DFT results

Crystal; Space group; System; Theory; Remark; Surface energy σ [J m-2]
ThNa2F6; No. 162; (11-20) slab, d_slab = 8.4 Å; DFT (r2SCAN); -; 0.5
AuCs2H5; No. 107; (100) slab, d_slab = 15.5 Å; DFT-PBEsol; -; 0.2
SnNbTiHf; No. 99; (110) slab, d_slab = 7.4 Å; r2SCAN+SOC; doubtful: it includes the strain energy of another functional's geometry; 1.6
Zn2BeMgTe4; No. 156; (11-20) slab, d_slab = 6.4 Å; DFT (r2SCAN); -; 0.3
In3Te; No. 166; (11-20) slab, d_slab = 4.1 Å; DFT (LDA); doubtful: it includes the strain energy of another functional's geometry; 0.5
Ti5O2; No. 15; (001) slab, d_slab = 8.0 Å; DFT (r2SCAN); -; 2.2
Zn3Au2; No. 164; (0001) slab, d_slab = 10.6 Å; DFT (r2SCAN); -; 1.0
Sc2SnN; P63/mmc; (10-10) surface, 14.1 Å film; DFT (r2SCAN); doubtful: the cell's symmetry or starting geometry may have kept it from a lower structure; 1.8
AmOCl; No. 129; (100) slab, d_slab = 7.9 Å; DFT (r2SCAN); doubtful: it includes the strain energy of another functional's geometry; 0.7
Rb2IrO2F4; C2/m; (110) surface, 5.2 Å film; SevenNet-0 (machine-learned potential); -; 0.3
UB12; No. 225; (001) slab, d_slab = 11.1 Å; HISS; doubtful: it includes the strain energy of another functional's geometry; 4.4
WNb3CN3; No. 156; (11-20) slab, d_slab = 4.4 Å; MACE-MPA-0 (machine-learned potential); -; 2.3
Zn4MgSe4Te; No. 44; (010) slab, d_slab = 8.2 Å; r2SCAN+D3(BJ)-ATM; doubtful: it includes the strain energy of another functional's geometry; 0.5
Zn2Mg2S3Te; No. 8; (010) slab, d_slab = 8.0 Å; DFT-PBEsol; -; 0.4
Ni3CoRu2; No. 156; (11-20) slab, d_slab = 3.9 Å; PET-OMat-S (machine-learned potential); -; 2.5
ZnMg2N2; No. 139; (110) slab, d_slab = 6.6 Å; PET-OMat-S+D3(BJ) (machine-learned potential); -; 1.0
W8V; No. 139; (100) slab, d_slab = 18.8 Å; r2SCAN+rVV10; -; 4.7
ordered Cs0.2Rb0.8Br; No. 71; (100) slab, d_slab = 9.8 Å; DFT-PBEsol; -; 0.2
SnSe; No. 87; (100) slab, d_slab = 11.4 Å; hybrid DFT (HSE06); -; 0.0
In3P2As; Pmn21; (100) surface, 4.2 Å film; DFT-PBEsol; -; 0.5
CuSn2; Pnma; (001) surface, 17.6 Å film; PET-MAD-S 1.6 (machine-learned potential); -; 0.4
Bi4ScMg2Ba2; No. 12; (001) slab, d_slab = 21.6 Å; DFT (LDA); doubtful: it includes the strain energy of another functional's geometry; 0.6
SnYCsCl6; No. 149; (11-20) slab, d_slab = 10.8 Å; hybrid DFT (HSE06); doubtful: it includes the strain energy of another functional's geometry; 0.2
Y3PTe2; P-3m1; (10-10) surface, 7.1 Å film; SCAN+rVV10; doubtful: it includes the strain energy of another functional's geometry; 1.2
Cs3H2F; No. 139; (110) slab, d_slab = 6.1 Å; PET-MAD-S 1.6 (machine-learned potential); -; 0.1
IrSc2Mg; No. 123; (110) slab, d_slab = 17.6 Å; hybrid DFT (HSE06); doubtful: it includes the strain energy of another functional's geometry; 1.1
MoP; No. 109; (110) slab, d_slab = 5.6 Å; DFT (r2SCAN); -; 2.1
RhGeTe; No. 61; (100) slab, d_slab = 9.5 Å; DFT-PBEsol; -; 1.2
AlNiPdHf; No. 164; (11-20) slab, d_slab = 10.4 Å; HISS; doubtful: it includes the strain energy of another functional's geometry; 2.1
BiSnPt2; No. 187; (11-20) slab, d_slab = 6.4 Å; SevenNet-l3i5 (machine-learned potential); -; 0.6
Nb5Mo; Cmmm; (010) surface, 13.7 Å film; SG4; -; 2.5
InAuZr; No. 186; (11-20) slab, d_slab = 11.4 Å; DFT (r2SCAN); -; 1.6